First-principles data

[r2SCAN+rVV10] a shorted capacitor of wurtzite Al0.86B0.14N (0001) between N-ended NbN(111) electrodes, 8 cation planes thick, ordered alloy with zigzag chains of the rarer cation, rock-salt NbN strained to fit the film, single domain, at the interface that the polarization points toward (remark: not checked against measurements; an electrode reconstructed; an interface reacted; the film reconstructed here): interfacial Al–N contact density (Al in the film, N in the electrode) = 12.6 per nm², length of the shortest contact between aluminum in the film and nitrogen in the electrode = 1.84 angstrom, mean interfacial bond length between film Al and electrode N = 1.99 angstrom, interfacial Al–Nb contact density (Al in the film, Nb in the electrode) = 12.6 per nm², length of the shortest contact between aluminum in the film and niobium in the electrode = 2.82 angstrom, mean interfacial bond length between film Al and electrode Nb = 3.18 angstrom